{"formula": "hydroxylated m-HfO2(-111) with terminal and bridging OH coverages of 2.3 and 2.3 nm⁻²", "case": "intact adsorbed TaF5, surface coverage 0.76 nm⁻²", "xc": "r2SCAN on r2SCAN+rVV10 geometries", "remark": "partly dissociated, with a bond stretched by over 18%; a bond of the surface opens", "vacuum level (VL) shift due to the adsorbate, referenced to the adsorbate-free surface [eV]": 0.42}